Crystal, Case, Method, Remark, Surface-normal component of the infrared intensity per cell [km/mol]
α-cristobalite SiO2(101) with a single-silanol density of 4.9 nm⁻², "band of the umbrella of CH3 bonded to Si (3 modes per cell) at the reacting site before the step O-SiMe3* + ZnEt2 → O-ZnEt* + SiMe3Et (earlier: SiMe3(NMe2) binds at O-H and loses NMe2 as HNMe2), supercell cross-section 1.6 nm²", rev-vdW-DF2, not checked against measurements, 16